Q: What does r²SCAN+rVV10 give for an adsorbed Al monomer on Cu(110) stretched biaxially by 3% (remark: the adatom is metastable, as it's lower once it enters or rearranges the surface)?
A: The adatom–surface-atom exchange energy is -0.313 eV.